DFT results

We ran HSE06 on r2SCAN geometries on a Zn atom (bonded to 3 O and 1 H; to 4 O without the defect; 1.84 Å from the defect) at an O vacancy holding two H (charge 0; as two H on metals; the missing O was bonded to 1 In, 1 Ga and 2 Zn; nearest metals Ga at 1.6 Å, Zn at 1.9 Å, In at 2.5 Å, Zn at 2.7 Å and Zn at 3.4 Å) in amorphous phase of In-Ga-Zn-O with 4:2:3 cation stoichiometry (remark: such values missed their lab check; a learned potential made the glass) and found that its quadrupole coupling C_Q of ⁶⁷Zn is -24.5 MHz.
When Zn/W co-doped tetragonal ZrO$_{2}$ (P42/nmc) with 6.25% Zn and 6.25% W on the cation sites (σ = 0, single SQS configuration, Zr$_{28}$Zn$_{2}$W$_{2}$O$_{64}$) is calculated with r²SCAN (remark: the same calculation in r2SCAN+rVV10 missed its lab check), the energy relative to the polar Pca21 phase is 4.5 meV per formula unit.